DFT results

| formula | case | functional | remark | result |
|---|---|---|---|---|
| clean TiN(100) | reaction MoCl5 → MoCl4* + Cl* at a full inhibitor layer of octylphosphonic acid (bound by OctPO3H2 → PC8H18O3* + ½ H2; 5.0 per nm²), supercell area of 1.78 nm² | r2SCAN+rVV10 | not checked against measurements; an unconfirmed saddle; the adsorbed precursor is ionized, so this holds only at about one per cell | energy barrier with respect to the adsorbed state 0.83 eV |
| a-SiO2 with an OH site density of 4.1 sites/nm² | reaction [C6H6O3P]* + Ru(tmm)(CO)3 → [C6H6O3P]Ru(tmm)(CO)2* + CO (Ru(tmm)(CO)3 = tricarbonyl(trimethylenemethane)ruthenium) at a full inhibitor layer of phenylphosphonic acid (bound by PhPO3H2 + OH* → PC6H6O3* + H2O; 3.4 per nm²), less one molecule per cell,, supercell area of 1.45 nm² | HSE06-D3(BJ)//r2SCAN+rVV10 | not checked against measurements; one patch of a glass that a learned potential made; the slab has a lower form | reaction energy from the separated reactants to the adsorbed products 0.34 eV; overall reaction energy, separated reactants to separated products 0.50 eV |
| amorphous HfO2 with no terminating surface groups | reaction Ru(tmm)(CO)3 → Ru(tmm)(CO)2* + CO (Ru(tmm)(CO)3 = tricarbonyl(trimethylenemethane)ruthenium), supercell area of 1.19 nm² | HSE06-D3(BJ)//r2SCAN+rVV10 | r2SCAN+rVV10 missed its lab check on barriers; one patch of a glass that a learned potential made; the adsorbed molecule has a nearly broken bond | energy barrier with respect to the adsorbed state 1.45 eV |
| pristine W(110) | reaction C8H18O3P* → C8H18O2P* + O* at a full inhibitor layer of octylphosphonic acid (bound by OctPO3H2 → PC8H18O3* + ½ H2; 5.4 per nm²), supercell area of 1.48 nm² | transition-state theory on rev-vdW-DF2//r2SCAN+rVV10 | r2SCAN+rVV10 missed its lab check on layers' densities and losses; an unconfirmed saddle; faster ways of decomposing weren't searched; the product can fall back, so it assumes a further step that takes 1 s; the products may lie far above their lowest places; the saddle covers only part of the step; with estimated vibrations | log10(r_net / s⁻¹) per site at 150 °C, competing reactions neglected 2.4; log10(r_net / s⁻¹) per site at 250 °C, competing reactions neglected 2.5; log10(r_net / s⁻¹) per site at 350 °C, competing reactions neglected 2.1; log10(r_net / s⁻¹) per site at 450 °C, competing reactions neglected 1.8 |